Computed values

Task: estimate the transition-state theory on rev-vdW-DF2//r2SCAN+rVV10 result for the reaction O-Co(C5H5)* + H2O2 → O-Co(OOH)* + CpH (co-reactant's ligand exchange; following O-H* + CoCp2 → O-Co(C5H5)* + CpH; the grafted Co is bonded to one O and one OH of the surface) on silanol-terminated SiO2(101) in the α-cristobalite structure, αOH = 4.9 OH/nm² (single silanols only) (lateral cell area of 1.63 nm²) (remark: r2SCAN+rVV10 missed its lab check on barriers; a lower path may exist; a spin crossing wasn't calculated; the products lie above the transition state; the reference surface isn't in its lowest form; the reference surface relaxed to a lower form; the surface rearranged as it relaxed).
Answer: log10(rate/s⁻¹) per free site from the gas at 1 Torr, 300 °C 1.8, log10(rate/s⁻¹) per free site from the gas at 1 Torr, 400 °C 1.8, common logarithm of the rate constant in s⁻¹ for the adsorbed reactant to cross the barrier at 100 °C -3.8, common logarithm of the rate constant in s⁻¹ for the adsorbed reactant to cross the barrier at 200 °C -0.1, common logarithm of the rate constant in s⁻¹ for the adsorbed reactant to cross the barrier at 300 °C 2.3 and common logarithm of the rate constant in s⁻¹ for the adsorbed reactant to cross the barrier at 400 °C 4.0